DFT results

| Compound | System | Method | Remark | Mg Bader charge (ground state) [e] | Bader charge on core-ionised Mg, counting the hole's positive charge [e] |
|---|---|---|---|---|---|
| fluorinated MgO(111), with 13.1 bridging F per nm² | surface Mg atom (bonded to 3 F and 2 O, and to O of the adsorbate; 0.6 Å below the adsorbate-free surface's top heavy atom; one of 3 alike) beside adsorbed atomic O, surface coverage 1.09 nm⁻² | r2SCAN on r2SCAN+rVV10 geometries | a bond of the surface opens | 1.69 | 2.35 |